Calculated properties

formula & symmetry & theory & index of refraction at 589 nm for light polarized 41° from the c-axis & refractive index at 589 nm in a direction 48° from the b axis & refractive index n at 40° from [100] (λ = 589 nm) \\
\hline
C10H10N4O8U & P-1, triclinic & r2SCAN+rVV10 shifted to the HSE06 gap & 1.58 & 1.84 & 1.87 \\